Task: estimate the r2SCAN meta-GGA result for AgTaS₃ (Pnma).
Answer: shear modulus G 14 GPa and Young's modulus 37 GPa

Q: What does r2SCAN meta-GGA give for ordered Hf₀.₅Zr₀.₅C (R3̄m)?
A: The shear modulus G is 183 GPa and the Young's modulus is 437 GPa.

Q: What does r2SCAN meta-GGA give for BaSrCa₄Ru₈Si₈ (P4̄2m)?
A: The shear modulus G is 52 GPa and the Young's modulus is 135 GPa.

Task: estimate the r2SCAN meta-GGA result for Ba₇Ca₁₆BeBr₄₈ (P31m).
Answer: shear modulus G 7 GPa and Young's modulus 19 GPa

Q: What does r2SCAN meta-GGA give for Ag₂PdCl₄ (P4/ncc)?
A: The shear modulus G is 7 GPa and the Young's modulus is 18 GPa.

Q: What does r2SCAN meta-GGA give for ZrAg₃ (I4/mmm)?
A: The shear modulus G is 32 GPa and the Young's modulus is 89 GPa.

Q: What does r²SCAN+U give for Na₂Ni₂Mo₃O₁₂ (P1̄)?
A: The shear modulus G is 25 GPa and the Young's modulus is 65 GPa.

Q: What does r2SCAN meta-GGA give for LaMn₂SiN (Cmcm)?
A: The shear modulus G is 73 GPa and the Young's modulus is 176 GPa.

Q: What does r2SCAN meta-GGA give for NbMoO₄ (Pbcn)?
A: The shear modulus G is 98 GPa and the Young's modulus is 259 GPa.

Q: What does r2SCAN meta-GGA give for Ca₂Ta₃C₅ (P2/m)?
A: The shear modulus G is 112 GPa and the Young's modulus is 275 GPa.

Task: estimate the r2SCAN meta-GGA result for Ti₉O₄N₇ (P3̄m1).
Answer: shear modulus G 67 GPa and Young's modulus 165 GPa

Task: estimate the r²SCAN+rVV10 result for Ba₈Pt₃P (R3̄m).
Answer: shear modulus G 6 GPa and Young's modulus 16 GPa

Q: What does r2SCAN meta-GGA give for KSc9Zr4O2 (P-6m2)?
A: The shear modulus G is 43 GPa and the Young's modulus is 108 GPa.

Task: estimate the GGA-PBEsol result for Ti₈SnO (C222₁).
Answer: shear modulus G 51 GPa and Young's modulus 136 GPa

Task: estimate the r²SCAN+U result for Cu₂Ta₄O₁₁ (C2/c).
Answer: shear modulus G 48 GPa and Young's modulus 134 GPa

Q: What does r2SCAN meta-GGA give for CoGa₅O₉ (P1̄)?
A: The shear modulus G is 85 GPa and the Young's modulus is 220 GPa.